When Y₈AuP₃S₄ in #166 is calculated with r2SCAN meta-GGA, the mean imaginary relative permittivity ε″ due to interband transitions in the 800–2500 nm range is 25.6, the volume-normalized absorption cross-section of a small spherical particle in water, averaged over λ = 700–1350 nm is 13.4 μm² per μm³ and the volume-normalized absorption cross-section of a small spherical particle in water, averaged over λ = 400–700 nm is 20.2 μm² per μm³.

We ran r2SCAN meta-GGA on GaAl₅ in #194 and found that its mean imaginary relative permittivity ε″ due to interband transitions in the 800–2500 nm range is 115.2, its volume-normalized absorption cross-section of a small spherical particle in water, averaged over λ = 700–1350 nm is 0.6 μm² per μm³ and its volume-normalized absorption cross-section of a small spherical particle in water, averaged over λ = 400–700 nm is 2.4 μm² per μm³.

When Na₂Zn₁₇ in #166 is calculated with r2SCAN meta-GGA, the mean imaginary relative permittivity ε″ due to interband transitions in the 800–2500 nm range is 77.9, the volume-normalized absorption cross-section of a small spherical particle in water, averaged over λ = 700–1350 nm is 2.2 μm² per μm³ and the volume-normalized absorption cross-section of a small spherical particle in water, averaged over λ = 400–700 nm is 8.7 μm² per μm³.

When MgTi₂N₃ in #71 is calculated with r2SCAN meta-GGA, the mean imaginary relative permittivity ε″ due to interband transitions in the 800–2500 nm range is 4.0, the volume-normalized absorption cross-section of a small spherical particle in water, averaged over λ = 700–1350 nm is 18.8 μm² per μm³ and the volume-normalized absorption cross-section of a small spherical particle in water, averaged over λ = 400–700 nm is 10.3 μm² per μm³.

When Nb4N5 in I4/m is calculated with r2SCAN meta-GGA, the mean imaginary relative permittivity ε″ due to interband transitions in the 800–2500 nm range is 16.5, the volume-normalized absorption cross-section of a small spherical particle in water, averaged over λ = 700–1350 nm is 3.0 μm² per μm³ and the volume-normalized absorption cross-section of a small spherical particle in water, averaged over λ = 400–700 nm is 25.4 μm² per μm³.

We ran r2SCAN meta-GGA on Y5Ru2Bi in I4/mcm and found that its mean imaginary relative permittivity ε″ due to interband transitions in the 800–2500 nm range is 34.4, its volume-normalized absorption cross-section of a small spherical particle in water, averaged over λ = 700–1350 nm is 5.5 μm² per μm³ and its volume-normalized absorption cross-section of a small spherical particle in water, averaged over λ = 400–700 nm is 15.2 μm² per μm³.

We ran r2SCAN meta-GGA on Mn₂Si in #194 and found that its mean imaginary relative permittivity ε″ due to interband transitions in the 800–2500 nm range is 27.7, its volume-normalized absorption cross-section of a small spherical particle in water, averaged over λ = 700–1350 nm is 5.9 μm² per μm³ and its volume-normalized absorption cross-section of a small spherical particle in water, averaged over λ = 400–700 nm is 17.1 μm² per μm³.

When CaGaN in #129 is calculated with r2SCAN meta-GGA, the mean imaginary relative permittivity ε″ due to interband transitions in the 800–2500 nm range is 8.8, the volume-normalized absorption cross-section of a small spherical particle in water, averaged over λ = 700–1350 nm is 6.6 μm² per μm³ and the volume-normalized absorption cross-section of a small spherical particle in water, averaged over λ = 400–700 nm is 27.8 μm² per μm³.